Computed values

BaCu₂HfSe₄ [I222]
functional: OFR2
calculated band gap: 1.4 eV

SrAu₃(112̄0) [R3̄m], slab thickness = 11.7 Å
functional: BLYP
remark: doubtful: it includes the strain energy of another functional's geometry
surface energy: 0.3 J/m2

Ag₄Sc₄Cd₃InAl₄ [Immm]
functional: PBEsol
volume: 19 Å³/atom

TaNiRh [C2]
functional: optPBE-vdW
volume: 15 Å³/atom